DFT results

CuCrTiO4 in C2/m by r2SCAN+U => mass density 4.51 g/cm³, decomposition energy (negative if stable) 57 meV per atom